First-principles data

crystal & functional & ΔH$_{f}$ [eV atom⁻¹] \\
\hline
caesium silver indium chloride double perovskite & SCAN & -1.68 \\